Calculated properties

Mg6Hg4SeSTe8 (space group Pm) by LAK (remark: doubtful: it includes the strain energy of another functional's geometry) -> enthalpy of mixing ΔH_mix from the R3m end members Mg3Hg2STe4 and Mg3Hg2SeTe4 -1.093 meV/atom